Simulation summary

Within PBEsol on HSE06 geometries, Be on C's site next to N on C's site in C [Fd-3m] (charge +1, spin 1, about C3v symmetry, nucleus: Be with 1 N at 1.59 Å and 3 C at 1.71 Å, part of the defect, 1.71 Å from the atom with the most spin) is found to have an isotropic ⁹Be hyperfine coupling a of 1.22 MHz, an axial ⁹Be hyperfine coupling b (A∥ = a + 2b) of 1.41 MHz, a quadrupole coupling eQVzz/h of ⁹Be of -0.33 MHz and a net spin on the atom (in its Voronoi cell) of 0.181 electrons.
Within r2SCAN on HSE06 geometries, an Y–Be defect pair (YAl–BeAl) in AlN (charge 0, spin 1/2, about C1 symmetry, nucleus: Be with 4 N at 1.79 to 1.83 Å, part of the defect, 1.83 Å from the atom with the most spin) is found to have an isotropic ⁹Be hyperfine coupling a of 5.03 MHz, an axial ⁹Be hyperfine coupling b (A∥ = a + 2b) of -0.71 MHz, a quadrupole coupling eQVzz/h of ⁹Be of 0.54 MHz and a net spin on the atom (in its Voronoi cell) of -0.005 electrons.
Be on Si's site next to Cl on C's site in 4H-SiC [P63mc] (4H polytype, charge 0, spin 1/2, on the hexagonal site of C and the quasi-cubic site of Si, about C1 symmetry, nucleus: Be with 3 C at 1.80 to 1.81 Å and 1 Cl at 2.23 Å, part of the defect, 3.89 Å from the atom with the most spin) was studied in PBEsol on HSE06 geometries, where its isotropic ⁹Be hyperfine coupling a equals -0.06 MHz, its axial ⁹Be hyperfine coupling b (A∥ = a + 2b) equals -0.10 MHz, its quadrupole coupling eQVzz/h of ⁹Be equals 1.98 MHz and its net spin on the atom (in its Voronoi cell) equals 0.004 electrons.